When LiTl₂SrBr₅ in Cmc2₁, no. 36 is calculated with r2SCAN+rVV10, the electron mass (along a) is 0.32 m_e, the electron mass (along c) is 0.42 m_e and the electron mass (along b) is 0.90 m_e.
When C₃₈H₃₀S₂ in P1̄, no. 2 is calculated with r2SCAN+rVV10, the electron mass (at 14° from [11−1]) is 5.9 m_e and the electron mass (at 21° from the normal to the bc plane) is 18 m_e.
We ran r2SCAN meta-GGA on Sr3P6O6N8 in P-3 and found that its electron mass (in the ab plane) is 0.83 m_e and its electron mass (along c) is 0.66 m_e.
We ran r2SCAN+rVV10 on Ag2HgSeBr2 in Cmc21 and found that its electron mass (along c) is 0.26 m_e, its electron mass (along b) is 0.26 m_e and its electron mass (along a) is 0.38 m_e.
When Bi3CmS6 in P21/m is calculated with r2SCAN+rVV10, the electron mass (along b) is 0.46 m_e, the electron mass (normal to the ab plane) is 0.75 m_e and the electron mass (along a) is 2.1 m_e.
When Tl2SrCrCl6 in P-1 is calculated with r2SCAN+U+rVV10, the electron mass (along [1−10]) is 2.1 m_e and the electron mass (at 2° from [110]) is 2.4 m_e.
We ran r2SCAN meta-GGA on RbRuO₄ in I4₁/a, no. 88 and found that its electron mass (in the ab plane) is 4.5 m_e.
When ZnWN2 in P63/mmc is calculated with r2SCAN meta-GGA, the electron mass (in the ab plane) is 0.55 m_e and the electron mass (along c) is 0.37 m_e.
We ran r2SCAN meta-GGA on Na3UPu2S6 in C2/m and found that its electron mass (along a) is 3.0 m_e and its electron mass (along b) is 6.8 m_e.
When C₁₁H₈FN₃O in Pc, no. 7 is calculated with r2SCAN+rVV10, the electron mass (along b) is 4.0 m_e and the electron mass (along c) is 7.5 m_e.
When Nd₃CoGaS₇ in P6₃, no. 173 is calculated with r2SCAN meta-GGA, the electron mass (along c) is 3.6 m_e.
When ordered Ba₁.₅Ca₀.₅PaN₃ in C2/m, no. 12 is calculated with r2SCAN meta-GGA, the electron mass (along b) is 0.33 m_e, the electron mass (at 2° from c) is 0.40 m_e and the electron mass (at 2° from the normal to the bc plane) is 1.4 m_e.
When LiCu₂PSe₄ in I4̄2m, no. 121 is calculated with r2SCAN meta-GGA, the electron mass (in the ab plane) is 0.85 m_e and the electron mass (along c) is 9.9 m_e.
We ran r2SCAN+rVV10 on DySbI6 in C2 and found that its electron mass (at 5° from [101]) is 0.58 m_e, its electron mass (along b) is 2.2 m_e and its electron mass (at 4° from [10−1]) is 3.3 m_e.
We ran r2SCAN+rVV10 on CsTl₂OsCl₈ in P2/m, no. 10 and found that its electron mass (along c) is 1.6 m_e and its electron mass (normal to the bc plane) is 22 m_e.
We ran r2SCAN meta-GGA on RbLi2F3 in I4/mmm and found that its electron mass (in the ab plane) is 0.60 m_e and its electron mass (along c) is 0.55 m_e.